Simulation summary

At the r2SCAN meta-GGA level, the (111) surface of SrBiO3 [P21/c] (remark: perhaps lowered by a distortion) shows a γ_surf of 0.68 J m⁻².